Relaxed structures from a DFT study of B on Ga's site at the Ga core of the 30° Shockley partial in GaSb (F-43m)

They can include metastable forms and reference structures, such as a clean host or a free molecule. Learned potentials proposed many of the starting structures, and made any amorphous part.

The defect in the dipole's cell (BGa287Sb288, charge +2), relaxed in r2SCAN:
576
Lattice="23.1983 -21.2788 1.0439 21.9976 21.2788 -0.9209 0 0 17.3492" pbc="T T T"
Sb 13.513 10.182 -0.391
Ga 16.036 11.057 -0.253
Ga 31.079 11.056 -0.317
Sb 18.601 6.641 -0.201
Sb 26.128 6.625 -0.169
Ga 21.111 7.513 -0.168
Ga 28.623 7.503 -0.224
Sb 21.081 10.171 -0.183
Sb 28.591 10.155 -0.233
Ga 23.588 11.047 -0.18
Sb 16.065 13.725 -0.223
Ga 18.586 14.599 -0.153
Ga 26.089 14.588 -0.174
Sb 23.71 3.086 -0.079
Ga 18.671 3.985 -0.127
Ga 26.204 3.971 -0.106
Sb 23.589 13.706 -0.142
Sb 26.116 17.245 -0.092
Sb 18.652 17.26 -0.063
Ga 21.173 18.154 -0.037
Sb 14.018 -0.483 0.149
Ga 16.463 0.449 0.058
Ga 23.842 0.431 0.054
Ga 14.038 -3.146 0.305
Ga 29.087 -3.086 0.274
Sb 31.691 -7.497 0.433
Sb 34.201 -3.875 0.431
Ga 11.611 -6.83 0.5
Ga 34.205 -6.563 0.536
Sb 11.627 -4.216 0.506
Sb 9.08 -7.589 0.635
Ga 6.607 -3.134 0.765
Sb 6.645 -0.454 0.93
Ga 36.697 -2.962 0.963
Ga 4.208 0.482 1.044
Sb 44.583 -0.456 1.178
Ga 42.106 0.45 1.241
Sb 4.564 3.123 1.304
Ga 7.12 3.992 1.371
Sb 7.179 6.654 1.479
Sb 36.708 -0.282 1.563
Ga 37.274 3.981 1.652
Sb 37.328 6.636 1.674
Ga 9.716 7.504 1.691
Sb 12.358 3.045 1.829
Ga 32.367 7.55 1.792
Sb 32.345 10.19 1.822
Ga 12.255 11.1 1.75
Sb 34.819 2.978 1.908
Ga 14.864 3.977 1.948
Sb 14.807 6.637 1.86
Sb 29.887 6.635 1.934
Sb 17.305 10.181 1.93
Ga 27.338 11.037 1.944
Sb 10.363 -0.675 2.002
Ga 29.949 3.982 2.004
Sb 22.37 6.628 2.011
Ga 17.324 7.52 1.953
Ga 24.872 7.505 2.001
Sb 24.839 10.161 1.987
Ga 19.821 11.056 1.982
Sb 19.834 13.717 2.021
Sb 27.329 13.689 1.977
Ga 22.345 14.597 2.037
Sb 19.941 3.094 2.066
Sb 27.465 3.089 2.065
Ga 22.443 3.972 2.076
Sb 22.396 17.257 2.129
Ga 24.903 18.153 2.103
Sb 25.148 -0.451 2.211
Sb 32.787 -0.283 2.181
Ga 20.102 0.443 2.242
Ga 27.645 0.435 2.168
Ga 22.766 -17.26 2.346
Sb 17.612 -0.449 2.288
Ga 12.733 0.437 2.262
Sb 20.264 -18.164 2.387
Sb 22.839 -14.603 2.436
Ga 25.351 -13.713 2.443
Ga 22.834 -6.644 2.443
Sb 22.777 -3.986 2.372
Ga 17.757 -3.104 2.397
Ga 25.282 -3.105 2.376
Ga 17.825 -13.741 2.504
Sb 17.846 -11.082 2.528
Sb 25.382 -11.052 2.477
Ga 20.345 -10.188 2.479
Ga 27.9 -10.163 2.522
Sb 20.331 -7.53 2.46
Sb 27.905 -7.497 2.496
Ga 15.316 -6.665 2.538
Sb 15.274 -4.009 2.483
Sb 30.409 -3.915 2.482
Ga 32.931 -2.959 2.549
Ga 30.426 -6.591 2.576
Ga 10.336 -3.265 2.612
B 34.807 0.745 2.58
Sb 32.941 -11.094 2.684
Ga 12.851 -10.226 2.663
Sb 12.836 -7.583 2.693
Sb 35.475 -7.498 2.735
Ga 7.826 -6.72 2.821
Sb 7.84 -4.075 2.881
Ga 38.001 -6.636 2.968
Ga 8.106 0.454 2.991
Sb 38.053 -3.967 3.058
Ga 40.604 -3.125 3.155
Sb 3.039 -0.456 3.216
Ga 0.562 0.458 3.285
Sb 40.865 -0.469 3.384
Ga 38.408 0.415 3.527
Sb 8.429 3.07 3.526
Sb 38.56 3.094 3.762
Ga 10.997 3.886 3.922
Sb 10.992 6.577 3.892
Ga 36.112 7.552 3.851
Sb 13.513 10.183 3.948
Ga 33.623 4.138 3.983
Sb 33.599 6.746 3.963
Ga 13.512 7.503 4.003
Ga 31.097 11.043 4.017
Sb 18.593 6.634 4.138
Ga 28.634 7.518 4.108
Sb 28.597 10.169 4.103
Ga 16.032 11.07 4.083
Sb 16.05 13.741 4.113
Sb 16.148 3.091 4.16
Sb 31.194 3.104 4.167
Ga 18.663 3.975 4.214
Ga 26.205 3.971 4.228
Sb 26.139 6.627 4.166
Ga 21.105 7.511 4.171
Sb 21.081 10.17 4.153
Ga 23.588 11.05 4.158
Sb 23.599 13.711 4.194
Ga 18.575 14.602 4.191
Ga 26.104 14.594 4.163
Sb 26.153 17.256 4.242
Ga 31.336 0.431 4.304
Sb 23.713 3.089 4.255
Sb 18.63 17.263 4.291
Ga 21.149 18.154 4.308
Sb 21.401 -0.447 4.396
Sb 28.859 -0.446 4.375
Ga 16.294 0.445 4.428
Ga 23.891 0.437 4.372
Sb 23.995 -18.158 4.512
Ga 26.518 -17.258 4.523
Ga 21.515 -3.102 4.531
Sb 13.791 -0.477 4.544
Ga 19.036 -17.263 4.574
Sb 26.597 -14.6 4.616
Ga 21.588 -13.718 4.611
Sb 21.606 -11.061 4.644
Ga 24.114 -10.177 4.64
Sb 24.1 -7.519 4.621
Ga 19.08 -6.647 4.629
Ga 26.612 -6.641 4.647
Sb 19.023 -3.992 4.563
Sb 26.559 -3.984 4.566
Ga 14.01 -3.127 4.646
Ga 29.068 -3.09 4.609
Sb 19.089 -14.61 4.654
Ga 29.121 -13.719 4.68
Sb 29.16 -11.053 4.704
Ga 16.606 -10.188 4.704
Sb 16.586 -7.536 4.692
Sb 14.12 -11.093 4.797
Ga 31.684 -10.172 4.825
Sb 31.704 -7.493 4.769
Ga 11.548 -6.655 4.846
Sb 34.265 -3.882 4.772
Ga 34.945 0.719 4.791
Ga 34.223 -6.566 4.868
Sb 11.522 -3.984 4.859
Sb 9.074 -7.584 4.973
Ga 6.667 -3.146 5.097
Ga 36.823 -3.08 5.245
Sb 6.909 -0.478 5.208
Ga 4.409 0.455 5.335
Sb 44.487 -0.454 5.55
Ga 42 0.449 5.631
Sb 4.591 3.113 5.63
Sb 37.135 -0.456 5.663
Ga 7.135 3.983 5.69
Sb 7.19 6.648 5.803
Ga 37.327 4.065 5.918
Sb 34.883 3.125 6.031
Sb 37.364 6.699 6
Ga 9.722 7.503 6.021
Ga 12.254 11.1 6.089
Sb 12.318 3.027 6.187
Sb 14.794 6.621 6.203
Ga 32.366 7.547 6.173
Sb 32.346 10.189 6.178
Ga 14.845 3.953 6.293
Ga 29.931 3.994 6.312
Sb 22.373 6.629 6.346
Sb 29.879 6.644 6.274
Ga 17.314 7.511 6.29
Ga 24.875 7.504 6.334
Sb 17.301 10.176 6.262
Sb 24.837 10.159 6.324
Ga 19.818 11.049 6.319
Ga 27.337 11.032 6.284
Sb 27.323 13.684 6.322
Sb 32.849 -0.339 6.365
Sb 19.946 3.095 6.402
Sb 27.454 3.09 6.406
Ga 22.447 3.973 6.413
Sb 19.837 13.711 6.354
Ga 22.347 14.596 6.369
Ga 24.912 18.158 6.427
Ga 20.128 0.443 6.538
Ga 27.608 0.435 6.537
Sb 22.404 17.257 6.455
Sb 17.646 -0.454 6.559
Sb 25.121 -0.452 6.57
Sb 20.247 -18.167 6.734
Ga 22.753 -17.263 6.692
Sb 22.776 -3.984 6.713
Ga 17.759 -3.108 6.72
Ga 25.28 -3.105 6.715
Sb 22.829 -14.606 6.775
Ga 17.856 -13.706 6.833
Ga 25.34 -13.713 6.783
Sb 25.375 -11.054 6.813
Ga 20.357 -10.174 6.818
Sb 20.334 -7.52 6.803
Sb 27.897 -7.508 6.83
Ga 22.837 -6.64 6.784
Sb 15.278 -4.014 6.801
Sb 30.394 -3.945 6.806
Ga 32.903 -2.977 6.834
Ga 12.568 0.422 6.764
Sb 17.859 -11.056 6.866
Ga 27.893 -10.171 6.861
Ga 15.323 -6.669 6.862
Ga 30.417 -6.612 6.909
Sb 32.942 -11.095 7.019
Ga 12.852 -10.231 6.964
Sb 12.84 -7.589 6.957
Sb 35.471 -7.499 7.08
Ga 10.306 -3.26 7.138
Ga 7.82 -6.73 7.166
Ga 37.996 -6.647 7.33
Sb 7.816 -4.089 7.256
Sb 38.042 -3.983 7.443
Ga 40.577 -3.11 7.512
Sb 3.094 -0.45 7.477
Ga 7.932 0.478 7.498
Ga 0.614 0.459 7.562
Sb 10.287 -0.667 7.751
Sb 40.716 -0.442 7.788
Ga 38.217 0.499 7.936
Sb 8.389 3.091 7.884
Sb 38.496 3.151 8.089
Sb 10.98 6.584 8.234
Ga 36.111 7.561 8.187
Ga 10.973 3.897 8.271
Ga 33.657 3.962 8.269
Sb 33.639 6.629 8.293
Ga 13.505 7.503 8.342
Sb 13.512 10.182 8.285
Sb 28.592 10.157 8.443
Ga 16.036 11.057 8.423
Ga 31.081 11.051 8.355
Ga 31.445 0.47 8.508
Sb 16.168 3.088 8.496
Sb 31.179 3.112 8.475
Ga 18.67 3.987 8.549
Sb 18.6 6.644 8.476
Sb 26.129 6.625 8.506
Ga 21.111 7.514 8.509
Ga 28.625 7.505 8.452
Sb 21.08 10.172 8.493
Ga 23.587 11.048 8.497
Sb 16.063 13.723 8.454
Sb 23.586 13.708 8.535
Ga 18.584 14.599 8.523
Ga 26.088 14.588 8.503
Sb 23.708 3.086 8.596
Ga 26.201 3.97 8.569
Sb 26.114 17.246 8.585
Sb 18.65 17.261 8.616
Ga 21.17 18.156 8.639
Sb 21.351 -0.448 8.745
Sb 28.941 -0.445 8.676
Ga 16.464 0.45 8.735
Ga 23.845 0.432 8.721
Sb 24.007 -18.159 8.842
Ga 26.528 -17.262 8.849
Sb 14.019 -0.483 8.826
Ga 19.007 -17.267 8.915
Sb 26.601 -14.605 8.945
Sb 19.008 -3.986 8.902
Sb 26.564 -3.982 8.901
Ga 21.504 -3.102 8.868
Ga 29.077 -3.095 8.936
Sb 19.08 -14.61 8.993
Ga 21.582 -13.722 8.952
Ga 29.127 -13.732 9.01
Sb 21.608 -11.063 8.982
Sb 29.159 -11.064 9.039
Ga 16.597 -10.188 9.043
Ga 24.114 -10.179 8.98
Sb 16.571 -7.534 9.033
Sb 24.104 -7.52 8.958
Ga 19.067 -6.643 8.969
Ga 26.615 -6.64 8.983
Ga 14.039 -3.147 8.98
Sb 14.099 -11.069 9.137
Sb 31.694 -7.5 9.107
Sb 34.223 -3.872 9.096
Ga 31.682 -10.178 9.161
Ga 11.612 -6.831 9.175
Ga 34.209 -6.558 9.207
Sb 11.628 -4.216 9.181
Sb 9.082 -7.593 9.308
Ga 6.605 -3.135 9.443
Ga 36.764 -3.042 9.606
Sb 6.64 -0.455 9.608
Ga 4.2 0.48 9.722
Sb 44.57 -0.453 9.851
Ga 42.087 0.449 9.916
Sb 4.561 3.121 9.98
Ga 7.118 3.991 10.047
Sb 36.932 -0.4 10.098
Sb 7.177 6.653 10.154
Ga 37.312 4.054 10.304
Sb 37.357 6.691 10.342
Ga 9.714 7.502 10.366
Ga 12.252 11.1 10.426
Sb 12.357 3.045 10.505
Sb 34.831 3.204 10.497
Sb 14.807 6.638 10.536
Ga 32.373 7.541 10.464
Sb 32.349 10.184 10.495
Ga 14.864 3.977 10.623
Sb 29.892 6.629 10.606
Ga 17.323 7.523 10.63
Sb 17.303 10.186 10.609
Ga 27.34 11.036 10.621
Sb 10.362 -0.677 10.678
Sb 19.942 3.094 10.742
Sb 27.469 3.087 10.737
Ga 29.956 3.974 10.675
Sb 22.372 6.627 10.686
Ga 24.876 7.502 10.677
Sb 24.84 10.159 10.662
Ga 19.819 11.058 10.659
Sb 19.83 13.72 10.699
Sb 27.33 13.688 10.652
Ga 22.341 14.6 10.713
Sb 32.522 -0.439 10.788
Ga 27.643 0.433 10.832
Ga 22.445 3.97 10.754
Sb 22.391 17.261 10.807
Ga 24.898 18.154 10.78
Sb 25.146 -0.452 10.882
Ga 12.732 0.437 10.938
Ga 20.11 0.442 10.919
Ga 22.757 -17.266 11.022
Sb 22.777 -3.983 11.046
Ga 25.282 -3.106 11.049
Sb 17.619 -0.448 10.964
Sb 20.252 -18.166 11.061
Sb 22.833 -14.61 11.11
Ga 25.344 -13.724 11.118
Sb 20.335 -7.521 11.134
Ga 22.837 -6.64 11.117
Sb 30.357 -3.979 11.15
Ga 17.759 -3.104 11.072
Ga 17.85 -13.71 11.176
Sb 17.858 -11.059 11.202
Sb 25.371 -11.065 11.151
Ga 20.356 -10.176 11.152
Ga 27.887 -10.185 11.196
Sb 27.881 -7.525 11.169
Ga 15.318 -6.664 11.213
Ga 30.396 -6.639 11.249
Sb 15.276 -4.008 11.158
Ga 32.865 -3.054 11.199
Ga 12.853 -10.227 11.339
Ga 10.337 -3.267 11.287
Ga 34.808 0.695 11.336
Sb 32.939 -11.096 11.359
Sb 12.837 -7.583 11.368
Sb 35.472 -7.498 11.411
Ga 7.83 -6.728 11.498
Sb 7.842 -4.081 11.556
Ga 38.002 -6.652 11.657
Ga 8.105 0.454 11.665
Sb 38.055 -3.99 11.753
Ga 40.6 -3.127 11.838
Sb 3.025 -0.454 11.895
Ga 0.543 0.456 11.967
Sb 40.877 -0.473 12.083
Ga 38.412 0.396 12.203
Sb 8.429 3.07 12.201
Sb 38.534 3.085 12.421
Ga 36.116 7.554 12.53
Ga 10.996 3.886 12.596
Sb 10.992 6.578 12.567
Sb 13.512 10.185 12.624
Ga 33.629 4.16 12.661
Sb 33.596 6.766 12.656
Ga 13.511 7.504 12.678
Ga 31.105 11.027 12.699
Sb 16.149 3.09 12.835
Sb 31.21 3.087 12.831
Sb 18.594 6.633 12.813
Sb 26.145 6.623 12.842
Ga 21.105 7.51 12.846
Ga 28.642 7.512 12.783
Sb 21.081 10.17 12.827
Sb 28.6 10.164 12.778
Ga 23.589 11.05 12.832
Ga 16.03 11.074 12.767
Sb 16.045 13.746 12.808
Ga 26.104 14.594 12.837
Sb 23.719 3.088 12.932
Ga 18.664 3.975 12.89
Ga 26.213 3.965 12.905
Sb 23.599 13.711 12.867
Ga 18.571 14.604 12.871
Sb 26.153 17.256 12.915
Ga 31.282 0.407 12.974
Sb 18.622 17.266 12.978
Ga 21.142 18.156 12.989
Sb 28.815 -0.457 13.064
Sb 21.413 -0.446 13.075
Ga 16.296 0.444 13.102
Ga 23.907 0.435 13.055
Sb 23.987 -18.16 13.189
Ga 19.014 -17.272 13.248
Ga 26.512 -17.261 13.199
Sb 19.026 -3.99 13.239
Sb 26.548 -3.993 13.242
Ga 21.519 -3.102 13.207
Sb 13.793 -0.478 13.218
Sb 19.085 -14.615 13.328
Sb 26.592 -14.604 13.292
Ga 21.584 -13.724 13.287
Sb 21.603 -11.065 13.32
Ga 24.109 -10.182 13.316
Sb 24.093 -7.524 13.296
Ga 19.083 -6.645 13.305
Ga 26.604 -6.649 13.323
Ga 14.011 -3.129 13.321
Ga 29.056 -3.103 13.281
Ga 29.117 -13.723 13.356
Sb 29.156 -11.059 13.379
Ga 16.609 -10.184 13.381
Sb 16.588 -7.534 13.368
Sb 31.697 -7.501 13.443
Sb 34.241 -3.881 13.438
Sb 14.123 -11.091 13.475
Ga 31.681 -10.178 13.501
Ga 11.55 -6.659 13.523
Ga 34.215 -6.565 13.542
Sb 11.523 -3.987 13.534
Sb 9.078 -7.596 13.65
Ga 6.667 -3.147 13.77
Ga 34.893 0.686 13.842
Ga 36.804 -3.082 13.928
Sb 6.908 -0.478 13.881
Ga 4.407 0.455 14.007
Sb 44.471 -0.453 14.243
Ga 41.978 0.448 14.342
Sb 4.591 3.112 14.305
Sb 37.169 -0.469 14.389
Ga 7.135 3.984 14.365
Sb 7.189 6.649 14.479
Ga 37.337 4.054 14.603
Sb 37.365 6.69 14.679
Ga 9.722 7.504 14.697
Sb 34.872 3.178 14.754
Ga 12.253 11.105 14.765
Sb 12.319 3.026 14.861
Sb 14.795 6.621 14.877
Ga 32.374 7.529 14.881
Sb 17.302 10.173 14.939
Sb 32.35 10.176 14.87
Ga 14.844 3.953 14.967
Ga 29.947 3.983 14.98
Sb 22.374 6.628 15.019
Sb 29.884 6.635 14.952
Ga 17.315 7.509 14.965
Ga 24.877 7.502 15.007
Sb 24.839 10.158 14.996
Ga 19.819 11.048 14.993
Ga 27.339 11.03 14.957
Sb 19.839 13.71 15.028
Sb 27.324 13.682 14.995
Ga 22.349 14.596 15.043
Sb 32.748 -0.378 15.081
Sb 19.948 3.094 15.076
Sb 27.466 3.086 15.085
Ga 22.449 3.971 15.087
Sb 22.407 17.256 15.128
Ga 24.913 18.158 15.1
Sb 17.648 -0.455 15.234
Ga 20.131 0.442 15.213
Ga 27.626 0.433 15.248
Sb 25.134 -0.451 15.265
Sb 20.233 -18.167 15.412
Ga 22.743 -17.265 15.368
Sb 22.778 -3.984 15.392
Ga 17.76 -3.11 15.396
Ga 25.283 -3.105 15.396
Ga 12.568 0.421 15.437
Sb 22.824 -14.608 15.453
Ga 17.855 -13.708 15.509
Ga 25.336 -13.716 15.459
Sb 17.859 -11.058 15.543
Sb 25.371 -11.057 15.489
Ga 20.357 -10.176 15.494
Ga 27.889 -10.176 15.536
Sb 20.334 -7.521 15.48
Sb 27.89 -7.514 15.506
Ga 15.323 -6.671 15.539
Ga 22.837 -6.64 15.461
Sb 15.278 -4.015 15.477
Sb 30.375 -3.957 15.482
Ga 32.885 -3.013 15.518
Ga 12.853 -10.236 15.644
Sb 12.84 -7.593 15.635
Ga 30.408 -6.622 15.582
Sb 32.942 -11.094 15.696
Sb 35.467 -7.492 15.756
Ga 7.821 -6.732 15.838
Ga 10.306 -3.261 15.811
Sb 7.817 -4.09 15.928
Ga 37.986 -6.619 16.022
Sb 38.012 -3.944 16.152
Ga 40.561 -3.101 16.196
Sb 3.098 -0.45 16.152
Ga 0.621 0.459 16.238
Ga 7.934 0.479 16.169
Sb 10.287 -0.668 16.422
Sb 40.677 -0.436 16.512
Sb 8.39 3.091 16.558
Ga 38.147 0.486 16.705
Sb 38.491 3.136 16.781
Ga 10.974 3.897 16.946
Sb 10.982 6.584 16.908
Ga 36.11 7.547 16.871
Ga 33.681 3.91 17.028
Sb 33.648 6.592 17.009
Ga 13.506 7.503 17.015
Sb 16.168 3.088 17.17
Sb 31.181 3.118 17.162
Ga 31.503 0.488 17.28
Sb 21.349 -0.449 17.423
Sb 28.989 -0.437 17.394
Sb 24.008 -18.158 17.515
Ga 26.529 -17.26 17.522
Ga 21.503 -3.103 17.545
Ga 19.003 -17.271 17.599
Sb 26.602 -14.603 17.619
Ga 21.577 -13.723 17.63
Sb 24.107 -7.518 17.635
Ga 19.065 -6.646 17.645
Sb 19.007 -3.989 17.578
Sb 26.573 -3.976 17.582
Sb 19.074 -14.614 17.671
Ga 29.127 -13.73 17.686
Sb 21.607 -11.065 17.659
Sb 29.159 -11.062 17.714
Ga 16.594 -10.194 17.721
Ga 24.114 -10.176 17.656
Sb 16.569 -7.539 17.71
Ga 26.62 -6.635 17.662
Sb 14.098 -11.081 17.816
Ga 31.681 -10.176 17.838
